crystal & method & remark & result \\
\hline
M'-GdTaO$_4$ (001)/orthorhombic Gd$_3$NbO$_7$ (010) interface & r2SCAN+rVV10 with HSE06 band edges & 4f levels left out & valence band lineup (GdTaO$_4$ measured from Gd$_3$NbO$_7$) -0.98 eV; conduction band lineup (GdTaO$_4$ measured from Gd$_3$NbO$_7$) 0.36 eV \\
cubic BN (110)/sillenite Bi$_{12}$GeO$_{20}$ (110) interface & r2SCAN+rVV10 with HSE06 band edges & - & valence band lineup (BN measured from Bi$_{12}$GeO$_{20}$) -0.01 eV \\
ilmenite-type CaSnO$_3$ (01-12)/cubic Si (110) interface & r2SCAN+rVV10 with HSE06 band edges & - & valence band lineup (CaSnO$_3$ measured from Si) -3.46 eV; conduction band lineup (CaSnO$_3$ measured from Si) 0.23 eV \\
Ruddlesden-Popper Ba$_2$ZrS$_4$ (001)/InSe (0001) (P6$_3$/mmc) interface & r2SCAN+rVV10 with HSE06 band edges & - & valence band lineup (Ba$_2$ZrS$_4$ measured from InSe) 0.58 eV; conduction band lineup (Ba$_2$ZrS$_4$ measured from InSe) 0.82 eV \\
monoclinic Zn$_3$Mo$_2$O$_9$ (10-2)/orthorhombic Sr$_3$GeO (010) interface & r2SCAN+rVV10 with HSE06 band edges & - & valence band lineup (Zn$_3$Mo$_2$O$_9$ measured from Sr$_3$GeO) -3.92 eV; conduction band lineup (Zn$_3$Mo$_2$O$_9$ measured from Sr$_3$GeO) -0.18 eV \\
orthorhombic LaFeO$_3$ (100)/orthorhombic BaTiO$_3$ (010) interface & r2SCAN+rVV10 with HSE06 band edges & - & valence band lineup (LaFeO$_3$ measured from BaTiO$_3$) 0.74 eV; conduction band lineup (LaFeO$_3$ measured from BaTiO$_3$) 0.89 eV \\
4H SiC (11-20)/cubic In$_2$O$_3$ (100) interface & r2SCAN+rVV10 with HSE06 band edges & - & valence band lineup (SiC measured from In$_2$O$_3$) 2.09 eV; conduction band lineup (SiC measured from In$_2$O$_3$) 2.63 eV \\
hexagonal GaS (0001)/rhombohedral SmSI (0001) interface & r2SCAN+rVV10 with HSE06 band edges & 4f levels left out & valence band lineup (GaS measured from SmSI) 0.63 eV; conduction band lineup (GaS measured from SmSI) -0.27 eV \\
cubic SiGe (110)/tetragonal AlInP$_2$ (112) [zincblende (110)] interface, lattice match 2 & r2SCAN+rVV10 with dielectric-dependent hybrid r2SCAN band edges & not checked against measurements & valence band lineup (SiGe measured from AlInP$_2$) 1.03 eV; conduction band lineup (SiGe measured from AlInP$_2$) -0.32 eV \\
trigonal La$_2$O$_2$S (0001)/cubic PbS (111) interface & r2SCAN+rVV10 with HSE06 band edges & - & valence band lineup (La$_2$O$_2$S measured from PbS) -1.53 eV \\
R-3m RbHoS2(0001) on I4/mcm BaTe2(112) & r2SCAN+rVV10 with HSE06 band edges & 4f levels left out & valence band lineup (RbHoS$_2$ measured from BaTe$_2$) 0.53 eV; conduction band lineup (RbHoS$_2$ measured from BaTe$_2$) 2.61 eV \\
rhombohedral ZnTiO$_3$ (0001)/tetragonal GeO$_2$ (101) interface & r2SCAN+rVV10 with HSE06 band edges & - & valence band lineup (ZnTiO$_3$ measured from GeO$_2$) 1.79 eV; conduction band lineup (ZnTiO$_3$ measured from GeO$_2$) 2.81 eV \\